Simulation summary

Within r2SCAN, Ba4Mn2TaSbO11F (space group I4mm) is found to have a volume of 13.7 Å³/atom. A (01$\bar{1}$5)-oriented surface of rhombohedral Sr$_2$Sb$_2$Te$_3$ (space group No. 166) was studied in r²SCAN+rVV10, where its surface energy equals 0.35 J/m2. A (01$\bar{1}$2)-oriented surface of trigonal Al$_2$Ti$_2$C$_3$O (space group No. 164) was studied in r2SCAN, where its work function equals 4.68 eV. Mn2AuAl (space group Fm-3m) was studied in r2SCAN, where its net magnetic moment equals 0.00 μB/atom. Within r²SCAN+rVV10, orthorhombic GeIrF$_8$ (space group No. 29) is found to have a density of 5.77 g/cm³, an energy above competing phases of 0 meV/atom and a cohesive energy of 3.96 eV/atom. monoclinic H$_2$Si$_6$CO$_{11}$ (space group No. 8) was studied in r²SCAN+rVV10, where its formation energy equals -2.53 eV/atom. Within r2SCAN, tetragonal CrAg$_2$Si (space group No. 129) is found to have a density of 8.44 g/cm³, an energy above competing phases of 71 meV/atom, a cohesive energy of 3.52 eV/atom and a states at Fermi level of 0.31 per eV per atom. NiTeO4 (space group I41md) was studied in r²SCAN+U, where its shear modulus equals 77 GPa and its Young's modulus equals 201 GPa. tetragonal HfSc$_7$O$_4$N$_4$ (space group No. 123) was studied in PBEsol, where its formation energy equals -2.60 eV/atom. magnetoplumbite-type Al$_{12}$SrO$_{19}$ was studied in r2SCAN, where its volume equals 9.2 Å³/atom. trigonal Y$_3$CaK$_3$Te$_7$ (space group No. 156) was studied in r2SCAN, where its bulk modulus equals 30 GPa. CuZnGaS3 (space group C2221) was studied in HSE06, where its calculated band gap equals 2.38 eV. Zn3Be3Se4S2 (space group Cm) was studied in r2SCAN, where its volume equals 18.8 Å³/atom. Within r²SCANh, Li3Mg2Ni2RuO8 (space group Cmm2) is found to have a net magnetic moment of 0.00 μB/atom. cubic ZnMg$_3$S$_4$ (space group No. 215) was studied in r2SCAN, where its net magnetic moment equals 0.00 μB/atom. Cu4Y3ErGe4 (space group Pm) was studied in r²SCAN+rVV10, where its bulk modulus equals 90 GPa.